r2SCAN meta-GGA gives orthorhombic IrIn2BiO8 (#65) ((001) biaxial strain, ε = +0.8%) a maximum first-shell bond length around indium of 2.208 Å and a perpendicular strain ε⊥ along the (001) normal of -0.506 %. r2SCAN meta-GGA predicts that InGaPAs (Cm) (+1% uniaxial strain along [001]) has a maximum first-shell bond length around indium of 2.635 Å and an average Poisson strain of -0.247 %. r2SCAN meta-GGA predicts that In6S7 (P21/m) (+1.5% biaxial strain in the (001) plane) has a maximum first-shell bond length around indium of 3.132 Å and a perpendicular strain ε⊥ along the (001) normal of -1.549 %. r2SCAN meta-GGA gives orthorhombic In2ZnN (#63) (+1.5% uniaxial strain parallel to [100]) a maximum first-shell bond length around indium of 2.710 Å and an average Poisson strain of -0.332 %. r2SCAN meta-GGA predicts that monoclinic InNbO4 (indium niobate) (#13) (+0.8% uniaxial strain parallel to [100]) has a maximum first-shell bond length around indium of 2.251 Å and an average Poisson strain of -0.317 %. r2SCAN meta-GGA predicts that monoclinic Au3Ni4In2 (#12) ((001) biaxial strain, ε = +1%) has a maximum first-shell bond length around indium of 2.912 Å and a perpendicular strain ε⊥ along the (001) normal of -1.041 %. r2SCAN meta-GGA gives orthorhombic In4NAs3 (#25) ((001) biaxial strain, ε = +0.75%) a maximum first-shell bond length around indium of 2.611 Å and a perpendicular strain ε⊥ along the (001) normal of -0.910 %. r2SCAN meta-GGA predicts that orthorhombic Ba3Ag3Cd2InGe6 (#22) has a maximum first-shell bond length around indium of 2.788 Å. HSE06 hybrid DFT gives brownmillerite Sr2In2O5 (Ima2) (-1% uniaxial strain along [010]) a maximum first-shell bond length around indium of 2.271 Å and an average Poisson strain of 0.329 %. r2SCAN+rVV10 gives monoclinic InAl3STe5 (#8) (at a pressure of 1.5 GPa) a maximum first-shell bond length around indium of 2.892 Å and a ΔV/V0 of -6.050 %. r2SCAN meta-GGA predicts that monoclinic PdCoNiAuIn6 (#6) ((001) biaxial strain, ε = -1.5%) has a maximum first-shell bond length around indium of 3.516 Å and a perpendicular strain ε⊥ along the (001) normal of 1.556 %. HSE06 hybrid DFT predicts that monoclinic InSbF6 (#12) (-1.5% uniaxial strain parallel to [100]) has a maximum first-shell bond length around indium of 2.088 Å and an average Poisson strain of 0.386 %.